Calculated properties

According to r2SCAN+rVV10, a surface Co atom (bonded to 9 Co, and to O of the adsorbate; 0.1 Å above the adsorbate-free surface's top heavy atom; one of 3 alike) beside intact adsorbed O2 on pristine cobalt (0001) substrate (at a coverage of 1.19/nm²) (remark: at best metastable, as a reacted form is lower) has a lower end of the Co–Co bond-length range of 2.41 Å, a longest Co-Co bond distance of 2.63 Å and a Co–O bond length to the adsorbate of 1.92 Å.